Computed values

MACE-MPA-0 (machine-learned potential) predicts that the Nb3TaO8 (001) surface [Immm, No. 71] (slab thickness = 3.5 Å) has a surface energy of 1.23 J/m².

GGA-PBEsol predicts that the AlMg3Sr4 (110) surface [P4/mmm, No. 123] (slab thickness = 14.3 Å) has a surface energy of 0.57 J/m².

r²SCAN gives the (010) surface of RaN2 [C2/c] (4.5 Å film) a surface energy of 0.69 J/m².

r2SCAN+SOC gives the (110) surface of Zr3RhN [Cmcm] (6.2 Å film) (remark: doubtful: it includes the strain energy of another functional's geometry) a surface energy of 2.02 J/m².

PET-OMat-S (machine-learned potential) gives the (001) surface of Pt8Te [I4/mmm] (4.0 Å film) a surface energy of 1.42 J/m².

HSE predicts that the InPdPtSc (110) surface [F-43m, No. 216] (slab thickness = 4.6 Å) (remark: doubtful: it includes the strain energy of another functional's geometry) has a surface energy of 1.19 J/m².

GGA-PBEsol predicts that the ZnTi8Sb2 (001) surface [C2/m, No. 12] (slab thickness = 6.4 Å) has a surface energy of 1.62 J/m².

rVV10 predicts that the (010) surface of UCoGe [Pnma] (4.3 Å film) (remark: doubtful: it includes the strain energy of another functional's geometry) has a surface energy of 1.48 J/m².